Simulation summary

Crystal	System	Theory	Remark	Thermochemical reaction threshold ΔE(0 K) [eV]
the gas-phase ion-pair formation e⁻ + Mo(CO)5(thf) → Mo(CO)5⁻ + THF⁺ + e⁻	thf: tetrahydrofuran	PBE0-D3(BJ)//ωB97X-D3(BJ)	not checked against measurements	8.13
gas-phase dissociative ionization e⁻ + Zr(NHMe)(NMe2)3 → Zr(NMe2)3 + NHMe⁺ (rearranged) + 2 e⁻	-	ωB97M-V//ωB97X-D3(BJ)	not checked against measurements	9.94
gas-phase dissociative ionization e⁻ + SbCl2(NEtMe) → SbCl2 + NEtMe⁺ (rearranged) + 2 e⁻	-	CCSD(T)//ωB97X-D3(BJ)	not checked against measurements	7.69
gas-phase dissociative electron attachment e⁻ + NiCpF → NiCp + F⁻	-	CCSD(T)//ωB97X-D3(BJ)	not checked against measurements	1.90
gas-phase dissociative electron attachment e⁻ + NiMe2(cod) → NiMe2⁻ + cod	cod: 1,5-cyclooctadiene	r2SCAN-D4//ωB97X-D3(BJ)	not checked against measurements	0.72
the gas-phase dissociative ionization e⁻ + Mg(EtCp)(OH) → Mg(EtCp)⁺ + OH + 2 e⁻	-	r2SCAN-D4//ωB97X-D3(BJ)	not checked against measurements	10.94
gas-phase dissociative ionization e⁻ + BMe2(hfac) → BMe2 + hfac⁺ (rearranged) + 2 e⁻	hfac: hexafluoroacetylacetonato	ωB97M-V//ωB97X-D3(BJ)	not checked against measurements	15.66
gas-phase dipolar dissociation e⁻ + Fe(CO)(NO)2 → Fe(NO)2⁻ + CO⁺ + e⁻	-	PBE0-D3(BJ)//ωB97X-D3(BJ)	not checked against measurements	13.53